DFT results

According to r2SCAN on r2SCAN+rVV10 geometries, a C atom (in C8H8O2Ru; bonded to 2 H and 2 C; one of 2 alike) of reacted tricarbonyl(1,3-cyclohexadiene)ruthenium (split into C8H8O2Ru (on Ru) and CO (on Ru)) on clean (0001) surface of ruthenium (adsorbed at a surface density of 0.99 × 10¹⁴ per cm²) (remark: other products may be lower) has a ground-state q$_{Bader}$(C) of 0.02 e.

At the PBE0-D3(BJ)//ωB97X-D3(BJ) level, the gas-phase dissociative ionization e⁻ + BuPO3H2 → CH2CH2P(O)(OH)2⁺ (rearranged) + C2H5 + 2 e⁻ (parent molecule: butylphosphonic acid) (remark: not checked against measurements) shows a thermochemical threshold at 0 K of 11.19 eV.

At the HSE06 on r2SCAN geometries level, an O atom (bonded to 2 In and 2 Zn; 2.44 Å from the defect) at an O vacancy holding one H (charge +1; as H on metal; the missing O was bonded to 2 In and 2 Zn; nearest metals In at 1.9 Å, Zn at 1.9 Å, In at 2.4 Å, Zn at 2.4 Å and Zn at 3.7 Å) in non-crystalline In–Ga–Zn oxide with [In]:[Ga]:[Zn] = 2:1:3 (remark: such values missed their lab check; a learned potential made the glass) shows a ¹⁷O quadrupole coupling C_Q (eQV_zz/h) of 2.54 MHz.

At the HSE06 on r2SCAN geometries level, a hydroxyl's H at interstitial H (charge -1; with two electrons trapped on metals) in a-InGaZnO$_4$ cooled at a rate of 3 × 10¹² K/s (remark: such values missed their lab check, which had only other elements; a learned potential made the glass; some sites may ionize in a larger cell; some sites aren't minima in HSE06; most sites include a lasting rearrangement of the glass; most sites are probably less stable than at charge +1) shows an unsigned quadrupolar coupling C_Q of the ²H nucleus, average of the 4 sites where its oxygen atom has bonds to 1 In and 1 Ga of 0.272 MHz, an unsigned quadrupolar coupling C_Q of the ²H nucleus, average of the 3 sites where its oxygen atom has bonds to 1 In and 1 Zn of 0.274 MHz and an unsigned quadrupolar coupling C_Q of the ²H nucleus, average of the 3 sites where its oxygen atom has bonds to 1 In and 2 Zn of 0.212 MHz.

According to B2GP-PLYP-D3(BJ)//ωB97X-D3(BJ), the gas-phase dissociation AlH2(NHMe) → AlH(NHMe) + H (remark: not checked against measurements) has a bond dissociation energy at 0 K of 3.57 eV.

At the HSE06 (partly with r2SCAN force constants) + T-matrix and Boltzmann transport level, P on Ga's site in zinc-blende GaAs [F-43m] (neutral) (remark: the same calculation in r2SCAN missed its lab check; from a small supercell, whose images affect the defect strongly; the force constants are rough) shows a number density of defects degrading the 300 K lattice thermal conductivity by 10% of 1.3e+18 per cm³ and a number density of defects degrading the 300 K lattice thermal conductivity by 50% of 3.7e+19 per cm³.

At the PBEsol level, H at the coincidence interface of Ir(111) with Ti-terminated TiN(111) (one solute atom per 1.02 nm², matched at 16:13 surface cells, rotated by 13.9°, TiN strained by 0.8% and 0.8%) (remark: not checked against measurements; an idealized interface, with no sites tried inside the TiN) shows an energy change on moving the solute from an interstitial site in bulk Ir to the most stable segregation site of -0.76 eV.

According to r2SCAN+rVV10//rev-vdW-DF2, AlCl adlayer on Al-terminated Al$_3$Ti(110) (1.4 nm² surface supercell) (remark: not checked against measurements) has a ΔE$_{ads}$ per adsorbate (mean, 0.7 nm^-2, negative = exothermic) of -2.51 eV, a ΔE$_{ads}$ per adsorbate (mean, 2.9 nm^-2, negative = exothermic) of -2.48 eV, a ΔE$_{ads}$ per adsorbate (mean, 5.7 nm^-2, negative = exothermic) of -2.42 eV, a ΔE$_{ads}$ per adsorbate (mean, 7.1 nm^-2, negative = exothermic) of -2.39 eV and a ΔE$_{ads}$ per adsorbate (mean, 10.0 nm^-2, negative = exothermic) of -2.21 eV.

At the transition-state theory on rev-vdW-DF2//r2SCAN+rVV10 level, the reaction OH* + BuSH → SBu* + H2O (BuSH = butanethiol) on 4H-SiC(0001), with one OH on each top Si atom (0.98 nm² cell, gas at 10 Pa) (remark: this method missed its lab check on sticking probabilities; a higher saddle may lie on the way; on the hexagonally stacked one of this polytype's two terraces) shows an Arrhenius activation energy referenced to the adsorbed state at 250 °C of 3.11 eV, a log10[k(250 °C)/s⁻¹] for the adsorbed precursor state reacting of -19.5, a log10 of the rate constant of the reverse reaction in s⁻¹ at 250 °C of -9.1 and a log10 of the reactive sticking probability at 250 °C of -33.3.

According to scalar-relativistic r2SCAN, the Ti–Pb pair (neutral atoms, isolated) (lowest-lying state found, measured from the free-atom dissociation limit) (remark: not checked against measurements; r2SCAN's free Ti atom has a configuration that isn't the lowest in CCSD(T); lacks spin-orbit coupling, which matters here) has an energy relative to the separated atoms at R = 1.6 Å of 16.95 eV, an energy relative to the separated atoms at R = 1.8 Å of 6.867 eV, an energy relative to the separated atoms at R = 2 Å of 2.152 eV, an energy relative to the separated atoms at R = 2.2 Å of -0.172 eV and an energy relative to the separated atoms at R = 2.4 Å of -1.292 eV.

At the r2SCAN-D4//ωB97X-D3(BJ) level, the gas-phase dissociative ionization e⁻ + CH2NMe2 → CH3N(CH)CH3 + H⁺ + 2 e⁻ (parent molecule: dimethylaminomethyl radical) (remark: not checked against measurements) shows a thermochemical threshold at 0 K of 16.80 eV.

At the PBEsol ΔSCF on r2SCAN+rVV10 geometries level, an F atom (bonded to Xe) of intact adsorbed XeF2 on hydroxylated monoclinic HfO2(-111), with 2.3 terminal OH and 2.3 bridging OH per nm² (coverage 0.76 per nm²) (remark: not checked against measurements; at best metastable, as a reacted form is lower; less sure, as electrons probably drifted into a level that the hole pulls down) shows a F 1s core-electron binding energy shift (ΔCEBE) relative to F bound to Xe in an isolated XeF$_2$ molecule of -1.30 eV.

According to r2SCAN with HSE06 band edges + a hydrogenic model with r2SCAN's band mass, $\mathrm{Na_{i}}$ in zinc-blende gallium phosphide (under the most favourable growth conditions for the dopant, Δμ_Na = -0.46 eV relative to the elemental phase) (remark: a lower state may be missing; not checked against measurements) has an E$_{form}$ at the VBM (q = 0) of 2.85 eV.

At the r2SCAN+rVV10 level, the reaction F(g) → F(surface) on bare W(110) following fluorine adsorption, 1.2 × 10¹⁴ cm⁻² F added (surface unit cell of 0.85 nm²) (remark: this method missed its lab check) shows an average reaction energy from zero to this coverage of -4.97 eV.

At the ωB97M-V without VV10//ωB97X-D3(BJ) level, gaseous BeI2 (name: beryllium diiodide) (remark: not checked against measurements) shows an orientationally averaged static electronic polarizability of 12.6 Å3.

According to r2SCAN+rVV10, adsorbed C$_2$H$_2$ on amorphous SiO$_2$ at an OH coverage of 4.1 groups per nm² (coverage 0.69 per nm², reacted: 1 of its C on 1 O, 1 of its C on 1 Si, inserted into a surface bond, and in the surface 1 Si-O bond opened) (remark: this method missed its lab check; one small patch, and a learned potential made the glass; the surface is metastable, as it has a lower form; other products may be lower) has a reactive chemisorption energy, gas-phase reference (negative = exothermic) of -1.34 eV.

According to HSE06, Mn on Cu's site in Cu2O [Pn-3m] has a nearest-neighbor Mn-O distance (charge state +1) of 1.90 Å, a Mn displacement from the ideal lattice site, charge state +1 of 0.00 Å, a nearest-neighbor Mn-O distance (charge state 0) of 1.89 Å and a Mn displacement from the ideal lattice site, charge state 0 of 0.01 Å.

At the HSE06 on r2SCAN geometries level, an O atom (bonded to 3 In and 1 Ga; 2.75 Å from the defect) at an O vacancy (charge +2; the missing O was bonded to 2 In and 2 Ga; nearest metals Ga at 2.2 Å, In at 2.6 Å, In at 2.7 Å, Ga at 2.7 Å and Ga at 3.4 Å) in amorphous ternary oxide containing indium and gallium in a mole ratio of 2 to 1 (remark: such values missed their lab check; a learned potential made the glass) shows a ¹⁷O quadrupole coupling C_Q (eQV_zz/h) of 2.49 MHz.

At the CCSD(T)//ωB97X-D3(BJ) level, gaseous TiH (name: titanium monohydride) (remark: not checked against measurements) shows an IE_v of 6.57 eV, an IP_ad of 6.56 eV, an EA_vert of 0.80 eV, an electron affinity E(optimized neutral) − E(optimized anion) of 0.83 eV and a vertical detachment energy of the anion of 0.86 eV.

According to scalar-relativistic PBE0, the Na–Ge pair (neutral atoms, isolated) (lowest-energy state found, zero impact parameter, as a function of c.m. collision energy) (remark: not checked against measurements) has a classical turning point at 1 eV of 1.929 Å, a classical turning point at 3 eV of 1.753 Å, a classical turning point at 10 eV of 1.448 Å, a classical turning point at 30 eV of 1.148 Å, a classical turning point at 100 eV of 0.881 Å and a classical turning point at 300 eV of 0.665 Å.

According to r²SCAN, B2 PdAl [Pm-3m] (remark: not checked against measurements) has an electron-phonon coupling constant λ of 0.431, a λ$_{tr}$ of 0.517 and a logarithmic average phonon frequency ω$_{log}$ of 14.1 meV.

At the RPBE level, an adsorbed Au monomer at a type-B step (triangular microfacet) on Cu(111) (remark: the same calculation in r2SCAN+rVV10 missed its lab check on metal adatoms) shows a ΔE$_{ads}$ at the bottom of the step, from the free atom (negative for exothermic adsorption) of -2.893 eV.

At the rev-vdW-DF2 level, the band of the antisymmetric N-H stretch of NH2 bonded to Hf and Si (one mode per cell) at the reacting site after the step N-H* + HfCl4 → N-HfCl3* + HCl on Si(100)-(2×1), with one NH2 and one H on each dimer, and every NH2 on the same side of the row (1.2 nm² cell) (remark: not checked against measurements; the product may have lower forms) shows an absolute IR intensity A per cell (E-field perpendicular to the surface) of 0.4 km/mol.

According to r²SCAN, the 180° domain wall on (010) in polar orthorhombic (Pca21) ZrO2 (with the tetragonal pattern reversed and the polar layers shifted by half a cell, at +2% biaxial strain across the polar axis) (remark: not checked against measurements; the cell's two walls may interact) has a domain wall energy of 249.7 mJ/m² and a wall-migration barrier for the entire wall advancing one step, each O staying in its own cation tetrahedron of 274.8 mJ/m².

According to rev-vdW-DF2, Ti(CH3CH(CH3)OH)(CH3CH(CH3)O)(NH) adsorbed on N/Ti-terminated TiN(100) (remark: this method missed its lab check; some starts fell apart, so it may be short-lived) has a formation energy E$_f$ with respect to solid titanium and gaseous CH$_4$, H$_2$O, NH$_3$ and H$_2$ of 1.03 eV.

According to r²SCAN, $\mathrm{Hf_{Ga}}$ in beta-gallium oxide [#12] (minimum-energy configuration at every charge state) (remark: not checked against measurements) has a lowest eigenvalue of the elastic dipole tensor in charge state +1, with the Fermi level at the VBM (positive for lattice expansion) of 7.6 eV, a second-largest principal value of the elastic dipole tensor P$_{ij}$ at q = +1 with the Fermi level at the valence band edge (positive sign for expansion) of 8.9 eV and a P$_{max}$(q = +1, E$_F$ = E$_{VBM}$), largest eigenvalue of the elastic dipole tensor (positive = expansion) of 10.0 eV.

According to r2SCAN + T-matrix and Boltzmann transport, $\mathrm{As_{Si}}$ in beta-silicon nitride (1E20 defects/cm3 of charge -1, As shifted off its lattice site (interstitial-like, adjacent vacancy), no phonon scattering by carriers, direction-averaged) (remark: this method missed its lab check on dopants that give free carriers; may not be converged in the phonon mesh; this method makes the pure crystal's conductivity far too high) has a κ$_L$ (300 K, defect mass perturbation only) of 120 W/m·K.

At the r²SCAN level, the $\mathrm{Li_{Ga}}$–$\mathrm{B_{Ga}}$ complex in wurtzite gallium nitride [#186] (minimum-energy configuration at every charge state) (remark: not checked against measurements) shows a V$_{rel}$ (q = -1, E$_F$ = VBM) of -10.9 Å3, a relaxation volume in charge state -1 with the Fermi level at the conduction band minimum of -16.6 Å3, a dE_f/dε_∥ ((001) biaxial strain, tension positive, charge state -1, E$_F$ = E$_{VBM}$) of 217 meV/%, a strain derivative of the defect formation energy for uniaxial stress along [100] (tensile strain positive), charge state -1, E$_F$ at the VBM, minimum over defect orientations of 49 meV/% and a formation energy change per unit tensile strain under [100] uniaxial stress, highest value over orientations, q = -1, E$_F$ at the valence band maximum of 93 meV/%.

At the r²SCAN level, $\mathrm{Er_{Si}}$ in zinc-blende Ge$_{0.5}$Si$_{0.5}$ [#216] (ordered structure, charge state -1, off-center Er) shows an interatomic distance from Er to each of its 3 nearest Ge among the neighbours of Er and of its original site of 2.76 Å and a distance r(Er–Ge) to the 4th nearest Ge (counting atoms neighbouring Er or its site before relaxation) of 2.91 Å.

At the G₀W₀@r2SCAN + r2SCAN relaxation energies level, $\mathrm{Cl_{i}}$ in zincite (zinc oxide) (remark: a lower state may be missing; a charge may not be stable; the host's gap may be too narrow; not converged with the cell's size; not checked against measurements) shows a (−1/0) charge transition level above the VBM of 1.94 eV.

According to r2SCAN+rVV10, C [P63/mmc] (graphitic structure, in tension along [10-10], other stresses relaxed) has an ε$_{trans}$ along [$\bar{1}$2$\bar{1}$0] at ε$_{axial}$ = +1% of -0.2 %, an ε$_{trans}$ along [$\bar{1}$2$\bar{1}$0] at ε$_{axial}$ = +2.5% of -0.4 %, an ε$_{trans}$ along [$\bar{1}$2$\bar{1}$0] at ε$_{axial}$ = +5% of -0.7 %, an ε$_{trans}$ along [$\bar{1}$2$\bar{1}$0] at ε$_{axial}$ = +7.5% of -1.0 %, an ε$_{trans}$ along [$\bar{1}$2$\bar{1}$0] at ε$_{axial}$ = +10% of -1.1 % and an ε$_{trans}$ along [$\bar{1}$2$\bar{1}$0] at ε$_{axial}$ = +12.5% of -1.3 %.

At the ωB97X-D3(BJ) level, gaseous MoCl3(NH2)⁻ (quartet, anion of: amidotrichloromolybdenum) shows a zero-point vibrational energy (ZPVE) of 0.782 eV, a lowest harmonic frequency of 69 cm-1 and a highest harmonic frequency ω$_{max}$ of 3662 cm-1.